SrPbTi2O6 (space group C2/m), neutral O vacancy (site 6 of 6), 40-atom cell, from the pure elements; r2SCAN+rVV10; defect formation enthalpy ΔHf 4.49 eV